Crystal & System & Method & Remark & Preferred charge state in the p-type limit (Fermi level at the GaAs VBM) [e] & Most stable defect charge when the Fermi energy is at the bottom of the GaAs conduction band [e] \\
\hline
an As vacancy with added O near the interface of Al2O3 on As-terminated GaAs(001) & 0.7 Å into the GaAs from interface 1, the upper As-terminated (001) face of GaAs against Al2O3 & HISS & one site in one model; shallow levels aren't counted & 1 & -1 \\